DFT results

With PBEsol, we obtain for cubic Mn-Co-Pt-Al compound MnCoPtAl (F-43m) (+1% biaxial strain in the (110) plane, other dimensions held) a M_orb for the most magnetic atomic species of 0.028 μB, an elastic strain energy of 3.587 meV/atom and a ⟨σ∥⟩ (tension positive) of 4.479 GPa. Calculations on Heusler AlCo2Ta (+2% biaxial strain in the (110) plane, other dimensions held) with PBEsol yield a M_orb for the most magnetic atomic species of 0.056 μB and a ⟨σ∥⟩ (tension positive) of 9.322 GPa. Calculations on tetragonal Mn-Pd-Ni-Ga compound MnPdNiGa (I-4m2) with PBEsol yield a M_orb for the most magnetic atomic species of 0.025 μB. Calculations on tetragonal Sc-Mn-Pt compound ScMnPt2 (P4/mmm) (-1.2% biaxial strain in the (001) plane) with WC yield a M_orb for the most magnetic atomic species of 0.051 μB and a ⟨σ∥⟩ (tension positive) of -3.107 GPa. With LDA, we obtain for cubic MnRhCoSi (manganese rhodium cobalt silicide) (F-43m) (-3% biaxial strain in the (001) plane, other dimensions held) a M_orb for the most magnetic atomic species of 0.033 μB. With r2SCAN, we obtain for tetragonal Fe-Pd-Rh compound FePd2Rh (I-4m2) (remark: doubtful) a M_orb for the most magnetic atomic species of 0.056 μB. With PBEsol, we obtain for cubic Rh-Co compound Rh3Co (Pm-3m) a M_orb for the most magnetic atomic species of 0.084 μB. Calculations on orthorhombic ScFeC2 (scandium iron carbide) (Amm2) (+1.6% biaxial strain in the (001) plane) with r2SCAN (remark: doubtful) yield a M_orb for the most magnetic atomic species of 0.044 μB, an elastic strain energy of 4.428 meV/atom and a ⟨σ∥⟩ (tension positive) of 4.164 GPa. Calculations on orthorhombic Ti-Ru-Co-Cu compound TiRuCoCu (Pmmm) with LDA yield a M_orb for the most magnetic atomic species of 0.084 μB. With r2SCAN, we obtain for tetragonal YMnFeGe2 (yttrium manganese iron germanide) (I-4m2) (+0.75% biaxial strain in the (001) plane) (remark: doubtful) a M_orb for the most magnetic atomic species of 0.013 μB, an elastic strain energy of 1.186 meV/atom and a ⟨σ∥⟩ (tension positive) of 1.362 GPa. Calculations on RhPtNiGa (F-43m) with LDA yield a M_orb for the most magnetic atomic species of 0.038 μB. With PBEsol, we obtain for orthorhombic Rh-Co compound RhCo3 (Imm2) a M_orb for the most magnetic atomic species of 0.079 μB, a Hill-averaged shear modulus GH of 118.7 GPa, a modulus of elasticity (Hill average) of 305.8 GPa, a Poisson's ratio (Hill) of 0.288, a polycrystalline longitudinal sound velocity of 6.253 km/s and a transverse wave speed cT in a polycrystalline solid of 3.409 km/s. Calculations on cubic Ta-Ru-Co-Ga compound TaRuCoGa (F-43m) (+2% biaxial strain in the (111) plane) with LDA yield a M_orb for the most magnetic atomic species of 0.032 μB, an elastic strain energy of 13.44 meV/atom and a ⟨σ∥⟩ (tension positive) of 7.961 GPa. Calculations on FeGeAl (I4mm) with LDA yield a M_orb for the most magnetic atomic species of 0.031 μB. With LDA, we obtain for tetragonal Co-Ni-Ga compound CoNi2Ga (P4/mmm) a M_orb for the most magnetic atomic species of 0.059 μB. Calculations on tetragonal Mn-Pt-Ni compound MnPt3Ni4 (P4/mmm) with LDA (remark: not the ground state; doubtful: the cell isn't fully relaxed) yield a M_orb for the most magnetic atomic species of 0.011 μB, a Poisson's ratio (Hill) of 0.221, a polycrystalline longitudinal sound velocity of 4.261 km/s, a transverse wave speed cT in a polycrystalline solid of 2.549 km/s and a θD^el of 366.3 K. With BEEF-vdW, we obtain for alpha′-CoFe (+4.5% biaxial strain in the (110) plane) a M_orb for the most magnetic atomic species of 0.062 μB, an elastic strain energy of 43.38 meV/atom and a ⟨σ∥⟩ (tension positive) of 12.17 GPa. With LDA, we obtain for orthorhombic Cr-Fe-Ir compound CrFeIr2 (Pmmm) (+3% biaxial strain in the (001) plane, other dimensions held) a M_orb for the most magnetic atomic species of 0.091 μB, an elastic strain energy of 49.62 meV/atom and a ⟨σ∥⟩ (tension positive) of 19.95 GPa. With LDA, we obtain for AlCo3 (Pm-3m) (+3% biaxial strain in the (001) plane, other dimensions held) a M_orb for the most magnetic atomic species of 0.105 μB. Calculations on cubic Ni (nickel) (Fm-3m) (+1.5% biaxial strain in the (110) plane, other dimensions held) with PBEsol yield a M_orb for the most magnetic atomic species of 0.048 μB, an elastic strain energy of 7.101 meV/atom and a ⟨σ∥⟩ (tension positive) of 7.323 GPa. Calculations on VFeCoNi (Pmmm) with PBEsol (remark: doubtful) yield a M_orb for the most magnetic atomic species of 0.044 μB, a Hill-averaged shear modulus GH of 133.2 GPa, a modulus of elasticity (Hill average) of 336.0 GPa, a Poisson's ratio (Hill) of 0.262, a polycrystalline longitudinal sound velocity of 6.902 km/s and a transverse wave speed cT in a polycrystalline solid of 3.921 km/s. With PBEsol, we obtain for tetragonal Ca-Cr-Rh compound CaCrRh2 (P4/mmm) (at 3 GPa) a M_orb for the most magnetic atomic species of 0.026 μB. With LDA, we obtain for tetragonal Zr2VMnGe2 (zirconium vanadium manganese germanide) (P-4m2) a M_orb for the most magnetic atomic species of 0.023 μB and a Poisson's ratio (Hill) of 0.322. With r2SCAN, we obtain for tetragonal Y2Co5P2 (yttrium cobalt phosphide) (P4/mmm) (remark: doubtful) a M_orb for the most magnetic atomic species of 0.018 μB.